| formula | symmetry | functional | result |
|---|---|---|---|
| Os3V3Ta2 | Pm | r2SCAN | total magnetic moment per atom 0.00 μ_B/atom |
| BF3 | P212121 | r2SCAN+D4 | calculated minimum direct band gap 9.52 eV |
| MnFeSi2N4 | P21 | r2SCAN | formation energy per atom -0.88 eV per atom |
| Hg2CdO2(SeO4) | P-1 | HSE06 | calculated minimum direct band gap 2.74 eV |
| Cu4Zr3Si4 | Immm | PBE | density 6.40 g/cm³; decomposition energy ΔEd (compound minus competing phases) -12 meV/atom; cohesive energy of the solid 5.22 eV per atom; density of states at the Fermi energy 0.49 per eV per atom |
| Co2LiO4 | C2/c | r2SCAN+U | total magnetic moment per atom 0.00 μ_B/atom |
| KNaZnPb | Pmmn | r2SCAN+rVV10 | total magnetic moment per atom 0.00 μ_B/atom |
| FeB-type NiY | - | PBE | density 6.04 g/cm³; decomposition energy ΔEd (compound minus competing phases) -49 meV/atom; cohesive energy of the solid 4.92 eV per atom; density of states at the Fermi energy 0.80 per eV per atom |
| CoRbO2 | Cmcm | r2SCAN+rVV10 | bulk modulus B 40 GPa |
| NbSiSe4Br4 | P-1 | r2SCAN | calculated minimum direct band gap 1.31 eV |
| tetragonal MoO2 | - | r2SCAN+U | spin polarisation of the current along its most favourable direction 0.0 %; largest altermagnetic band splitting 0.00 eV; avg. altermagnetic splitting ΔE_avg 0.000 eV; energy gain of the most stable altermagnetic configuration over the lowest non-altermagnetic one -166.9 meV per magnetic atom |
| PdTl3Br5 | Immm | r2SCAN+rVV10 | density 6.38 g/cm³; cohesive energy of the solid 2.82 eV per atom |